Formula	Space group	Method	Result
monoclinic MgTi2O2(PO4)2	P21/c	r2SCAN meta-GGA	hydrostatic pressure coefficient of the energy gap 7.6 meV/GPa; calculated volume deformation potential of the band gap aV -0.82 eV; modulus of hydrostatic compression 107 GPa
orthorhombic CaSn3Te4	Cmmm	r2SCAN+rVV10	hydrostatic pressure coefficient of the energy gap -63.7 meV/GPa; calculated volume deformation potential of the band gap aV 2.88 eV; calculated rate of change of the minimum vertical gap with the natural logarithm of volume 2.65 eV; modulus of hydrostatic compression 45.2 GPa
monoclinic CaRhF5	C2/c	r2SCAN meta-GGA	hydrostatic pressure coefficient of the energy gap 29.8 meV/GPa; calculated volume deformation potential of the band gap aV -2.38 eV; calculated rate of change of the minimum vertical gap with the natural logarithm of volume -2.38 eV; modulus of hydrostatic compression 80.0 GPa
Fe2BP3O12	P63/m	r2SCAN+U	hydrostatic pressure coefficient of the energy gap 16.6 meV/GPa; calculated volume deformation potential of the band gap aV -1.22 eV; calculated rate of change of the minimum vertical gap with the natural logarithm of volume -1.27 eV; fractional change in magnetic moment per fractional change in volume 0.02; modulus of hydrostatic compression 73.1 GPa
SrAg2SnSeS3	P1	r2SCAN+rVV10	hydrostatic pressure coefficient of the energy gap -37.1 meV/GPa; calculated volume deformation potential of the band gap aV 1.54 eV; calculated rate of change of the minimum vertical gap with the natural logarithm of volume 1.26 eV; modulus of hydrostatic compression 41.5 GPa
Re2O5(SO4)2	Pba2	r2SCAN+rVV10	hydrostatic pressure coefficient of the energy gap -5.6 meV/GPa; calculated volume deformation potential of the band gap aV 0.11 eV; calculated rate of change of the minimum vertical gap with the natural logarithm of volume 0.11 eV; modulus of hydrostatic compression 20.4 GPa
SrBe(OH)4	I41/acd	r2SCAN meta-GGA	hydrostatic pressure coefficient of the energy gap 98.6 meV/GPa; calculated volume deformation potential of the band gap aV -3.96 eV; calculated rate of change of the minimum vertical gap with the natural logarithm of volume -3.96 eV; modulus of hydrostatic compression 40.2 GPa
orthorhombic AuInGeSe3	Cmcm	r2SCAN meta-GGA	hydrostatic pressure coefficient of the energy gap -81.9 meV/GPa; calculated volume deformation potential of the band gap aV 3.59 eV; calculated rate of change of the minimum vertical gap with the natural logarithm of volume 3.50 eV; modulus of hydrostatic compression 43.8 GPa
cubic Sr4SeS3	Pm-3m	r2SCAN+rVV10	hydrostatic pressure coefficient of the energy gap -40.0 meV/GPa; calculated volume deformation potential of the band gap aV 2.09 eV; calculated rate of change of the minimum vertical gap with the natural logarithm of volume 2.09 eV; modulus of hydrostatic compression 52.2 GPa
orthorhombic AlSiAs3	Pnma	r2SCAN meta-GGA	hydrostatic pressure coefficient of the energy gap -24.5 meV/GPa; calculated volume deformation potential of the band gap aV 1.79 eV; calculated rate of change of the minimum vertical gap with the natural logarithm of volume -3.39 eV; modulus of hydrostatic compression 73.2 GPa
orthorhombic LiClO4 (lithium perchlorate)	Pnma	r2SCAN meta-GGA	hydrostatic pressure coefficient of the energy gap 96.4 meV/GPa; calculated volume deformation potential of the band gap aV -2.78 eV; calculated rate of change of the minimum vertical gap with the natural logarithm of volume -3.38 eV; modulus of hydrostatic compression 28.8 GPa
rhombohedral ZnAlPSe	R3m	r2SCAN meta-GGA	hydrostatic pressure coefficient of the energy gap -24.4 meV/GPa; calculated volume deformation potential of the band gap aV 1.89 eV; calculated rate of change of the minimum vertical gap with the natural logarithm of volume -4.75 eV; modulus of hydrostatic compression 77.4 GPa
tetragonal CsNi(CN)2Br	I4/mmm	r2SCAN meta-GGA	hydrostatic pressure coefficient of the energy gap -136 meV/GPa; calculated volume deformation potential of the band gap aV 3.34 eV; calculated rate of change of the minimum vertical gap with the natural logarithm of volume 2.53 eV; fractional change in magnetic moment per fractional change in volume 0.08; modulus of hydrostatic compression 24.6 GPa
monoclinic Ag2ZrF6	P21/c	r2SCAN meta-GGA	hydrostatic pressure coefficient of the energy gap 18.6 meV/GPa; calculated volume deformation potential of the band gap aV -0.29 eV; calculated rate of change of the minimum vertical gap with the natural logarithm of volume 0.02 eV; modulus of hydrostatic compression 15.5 GPa
orthorhombic SrYCuSe2S	Cmcm	r2SCAN meta-GGA	hydrostatic pressure coefficient of the energy gap -28.2 meV/GPa; calculated volume deformation potential of the band gap aV 1.62 eV; calculated rate of change of the minimum vertical gap with the natural logarithm of volume 0.28 eV; modulus of hydrostatic compression 57.4 GPa
K3AgSn3Se8	P4/nbm	r2SCAN+rVV10	hydrostatic pressure coefficient of the energy gap -21.3 meV/GPa; calculated volume deformation potential of the band gap aV 0.46 eV; calculated rate of change of the minimum vertical gap with the natural logarithm of volume 0.38 eV; modulus of hydrostatic compression 21.7 GPa